DFT results

HISS run on oxygen-vacancy–nitrogen complex near the interface of an amorphous Al2O3 film on amorphous InGaZn4O7, 2.2 Å from interface 1 on the amorphous InGaZn4O7 side (remark: one site in one model; a lower structure may be missing; includes a wider rearrangement of the stack; not checked against measurements) finished: passivation reaction energy (negative if exothermic) exchanging atoms with N2 molecules (Fermi level at mid-gap of amorphous InGaZn4O7) = 1.79 eV, passivation reaction energy (negative if exothermic) from NH3, releasing 3/2 H2 (Fermi level at mid-gap of amorphous InGaZn4O7) = 3.02 eV
HISS run on an O vacancy with added N near the interface of amorphous Al2O3 on bixbyite In2O3(001), 1.9 Å into the amorphous Al2O3 from interface 1 (remark: one site in one model; includes a wider rearrangement of the stack; a lower structure may be missing; not checked against measurements) finished: passivation reaction energy (negative if exothermic) exchanging atoms with N2 molecules (Fermi level at mid-gap of bixbyite In2O3) = 3.96 eV, passivation reaction energy (negative if exothermic) from NH3, releasing 3/2 H2 (Fermi level at mid-gap of bixbyite In2O3) = 5.18 eV
r²SCAN run on an O vacancy with added N near the interface of amorphous Al2O3 on amorphous InGaZnO4, 0.7 Å into the amorphous InGaZnO4 from interface 2 (remark: one site in one model; a lower structure may be missing; not checked against measurements) finished: passivation reaction energy (negative if exothermic) exchanging atoms with N2 molecules (Fermi level at mid-gap of amorphous InGaZnO4) = 2.07 eV, passivation reaction energy (negative if exothermic) from NH3, releasing 3/2 H2 (Fermi level at mid-gap of amorphous InGaZnO4) = 3.06 eV
HISS run on oxygen-vacancy–nitrogen complex near the interface of an amorphous SiO2 film on amorphous InGaZnO4, 3.3 Å from interface 1 on the amorphous InGaZnO4 side (remark: one site in one model; includes a wider rearrangement of the stack; a lower structure may be missing; the passivant doesn't stay bonded at the defect; an unsure charge correction; its depth differs with its charge; not checked against measurements) finished: passivation reaction energy (negative if exothermic) exchanging atoms with N2 molecules (Fermi level at mid-gap of amorphous InGaZnO4) = 0.79 eV, passivation reaction energy (negative if exothermic) from NH3, releasing 3/2 H2 (Fermi level at mid-gap of amorphous InGaZnO4) = 2.02 eV